At the r2SCAN+rVV10 shifted to the HSE06 gap level, NaLi2AcBi2 (P-3m1) shows a calculated absorption threshold measured from the band-gap energy of 0.71 eV, a threshold energy for direct absorption of 10 per micrometer of 1.65 eV, a linear absorption coefficient (direct transitions, 589 nm) of 35 per μm and an ideal solar conversion efficiency of a 0.5 micron thick PV cell without phonon-assisted absorption of 11.9 %.
When CrF3 (R-3c) is measured, the density is 3.8 g/cm³ (288 to 298 K) and the bulk modulus is 29.2 GPa. According to r2SCAN+U, tetragonal CrF3 (P4/mbm) has a shear modulus μ of 54.8 GPa, an elastic modulus of 133 GPa, a transverse contraction ratio of 0.21, a mass density of 3.45 g/cm³, an incompressibility K of 73.2 GPa and a universal elastic anisotropy index of 3.7.
According to r2SCAN, Lu6Cu23 (Fm-3m) has an interband ε_2 at 3 eV of 8.3 and an interband ε_2 at 5 eV of 4.9.
At the r2SCAN level, cubic Ag3PS4 (P-43n) shows a first-order pressure coefficient of the electronic gap of 38.0 meV/GPa, a calculated band-gap deformation potential dE_g/d ln V of -2.25 eV, a calculated slope of the minimum direct gap vs. ln(V/V_0) of -2.07 eV and an incompressibility K of 59.2 GPa.